Compound & Symmetry & Theory & Remark & ΔE$_{mix}$ vs. I4/mmm Y$_{2}$ZrP$_{3}$ and I4/mmm Lu$_{2}$ZrP$_{3}$ [meV atom⁻¹] \\
\hline
Y$_{3}$LuZr$_{2}$P$_{6}$ (yttrium lutetium zirconium phosphide) & Amm2 & rev-vdW-DF2 & doubtful: it includes the strain energy of another functional's geometry & 3.225 \\